LDA run on (11-20)-oriented trigonal RbLiPdF6 surface (P312, no. 149), 10.5 Å thin film (remark: doubtful: it includes the strain energy of another functional's geometry) finished: surface energy σ = 0.98 J/m^2
LDA run on tetragonal ordered In0.625Ga0.375Te (I4/mmm, no. 139), neutral Te vacancy (next to 1 Ga and 5 In), 32-site supercell finished: DOS near E_F (about ±0.4 eV) = 0.427 states/eV per atom